DFT results

As$_2$PtSi$_3$ in P1, #1, substitutional Te on the As site, site 1a at 0.44 0.69 0.31 | HSE06 (remark: further charges may be stable) | (0/+1) thermodynamic transition level above the valence band edge 0.76 eV | (0/+1) thermodynamic transition level below the conduction band edge 0.00 eV
monoclinic HfO$_2$, substitutional Al on the Hf site next to Li in an interstitial position | HSE06 (remark: some electrons of Al_Hf–Li_i(-1) may be the host's own; some electrons of Li_i(-1) may be the host's own) | binding energy of the complex (Fermi level at the conduction band minimum, energy cost of separating the pair) 0.65 eV
lanthanum rhodium gallium silicide La$_3$Rh$_4$Ga$_2$Si$_2$ in Immm, #71, (100) face, outermost layer La$_3$Rh$_4$Ga$_2$Si$_2$, subsurface La$_3$Rh$_4$Ga$_2$Si$_2$ | r2SCAN | surface energy γ 1.4 J/m^2
CaSn2F6 in P-1, (011) surface, ending in SnF over F, F and CaF | r2SCAN+rVV10 | out-of-plane displacement of outer tin atoms (positive away from the slab centre) 0.08 Å | out-of-plane displacement of outer fluorine atoms (positive away from the slab centre) -0.09 Å
CaGe$_4$O$_9$ in C2, #5, H in an interstitial position | HSE06 | (-1/+1) thermodynamic transition level above the valence band edge 4.31 eV | (-1/+1) thermodynamic transition level below the conduction band edge 0.85 eV
Sr2PdGa in R3m | r2SCAN+rVV10 | monolayer thickness between outermost atomic centers 3.87 Å | monolayer strain on release from the crystal 1.5 % | center-to-center distance between adjacent layers in the bulk 7.91 Å | shortest interlayer contact distance d$_{min}$ 4.59 Å
MnCo4Ga5 in P4/mmm, (100) surface, ending in half a plane of Ga over MnCo4 | r2SCAN | sphere-integrated magnetic moment of the topmost manganese atoms 3.66 μ_B
zirconium sulfide Zr$_3$S in Cmcm, #63, (001) face, outermost layer ZrS, subsurface Zr and, on the other side, outermost layer Zr, subsurface Zr | r2SCAN | average surface energy 1.73 J/m^2 | half the trace of the mean surface stress tensor (tensile positive) 1.9 N/m
zinc-blende InP in F-43m, Si on In's site next to a vacancy of P | r2SCAN | binding energy of the complex ((Si$_{In}$–V$_{P}$)$^{+3}$ from Si$_{In}^{+1}$ + V$_{P}^{+2}$, energy cost of separating the pair) -0.60 eV | binding energy of the complex ((Si$_{In}$–V$_{P}$)$^{+2}$ from Si$_{In}^{+1}$ + V$_{P}^{+1}$, energy cost of separating the pair) -0.62 eV | binding energy of the complex ((Si$_{In}$–V$_{P}$)$^{+1}$ from Si$_{In}^{+1}$ + V$_{P}^{0}$, energy cost of separating the pair) -0.04 eV | binding energy of the complex ((Si$_{In}$–V$_{P}$)$^{0}$ from Si$_{In}^{+1}$ + V$_{P}^{-1}$, energy cost of separating the pair) 0.09 eV
Ag$_4$S$_5$SeTe$_2$ in Amm2, #38 | r2SCAN+rVV10 | E$_{exfol}$ 17.9 meV/Å² | energy cost per atom of exfoliating a layer 51 meV per atom | exfoliation energy E$_{exf}$ referenced to a more stable stacking sequence 22.3 meV/Å² | monolayer density of states at the Fermi level 0.22 per eV per atom | work function W of the 2D sheet 4.85 eV
V$_{0.75}$Ti$_{0.25}$O$_2$ in C2/m, #12, chemically disordered alloy | HSE06 | computed E$_{gap}$ 1.9 eV
aluminum nitride AlN, substitutional C on the N site next to substitutional Hf on the Al site | PBE0 | (+1/+3) thermodynamic transition level above the valence band edge 0.40 eV | (0/+1) thermodynamic transition level above the valence band edge 1.42 eV | (-1/0) thermodynamic transition level above the valence band edge 5.97 eV
nickel aluminum chromium sulfide NiAlCr$_4$S$_8$ in F-43m, #216, (310) face, outermost layer NiCrS$_2$ (out of NiAlCr$_2$S$_4$), subsurface half a layer of Cr$_2$S$_4$, AlCrS$_2$ (out of NiAlCr$_2$S$_4$) and Cr$_2$S$_4$, from the bulk band edges | r2SCAN | E$_{vac}$ − E$_{CBM}$ 4.6 eV
cadmium zinc sulfide Cd$_3$ZnS$_4$ in P-43m, #215, Zn vacancy | r2SCAN with HSE06 band edges (remark: further charges may be stable) | number of unpaired electrons in the +4 charge state 0.00 | number of unpaired electrons in the +2 charge state 0.00 | number of unpaired electrons in the -1 charge state 1 | number of unpaired electrons in the -2 charge state 0.00
GaGeSb in P-3m1, #164, (10-10) face, outermost layer GeSb, subsurface GeSb | r2SCAN+rVV10 | E$_{vac}$ − E$_F$ 4.7 eV
copper indium aluminum telluride Cu$_2$InAlTe$_4$ in I-42m, #121, (103) face, outermost layer half a layer of Cu, subsurface Te, from the bulk band edges | r2SCAN+rVV10 | E$_{vac}$ − E$_{VBM}$ 4.8 eV